r2SCAN+SOC predicts that BiTeI (space group P3m1) has a harmonic mean of the directional hole effective masses of 0.529 m_e.
DFT (r2SCAN) gives BiBr2O8Sb3Y2 (space group I4mm) a harmonic mean of the directional hole effective masses of 0.963 m_e and an enthalpy of mixing ΔH_mix from the P4/mmm end members YBi2O4Br and YSb2O4Br of -10.20 meV/atom.
PBE+D3(BJ) predicts that a 2D form of BiSbTe3 (space group R3m) (3 layers) has a harmonic mean of the directional hole effective masses of 0.365 m_e.
WC predicts that Al2As4GaIn3P2 (space group C2) has a harmonic mean of the directional hole effective masses of 0.089 m_e.
LAK predicts that HfO6Sr2Zr (space group I4/m) (remark: doubtful) has a harmonic mean of the directional hole effective masses of 2.259 m_e.
PBE+D3 gives a 2D form of Br4MgZn (space group P2/m) (1 layer) a harmonic mean of the directional hole effective masses of 0.819 m_e.
DFT-PBE predicts that ilmenite-type KO3Sb (remark: doubtful) has a harmonic mean of the directional hole effective masses of 4.113 m_e.
DFT (LDA) predicts that BiO2ScSe (space group Cmcm) has a harmonic mean of the directional hole effective masses of 0.472 m_e.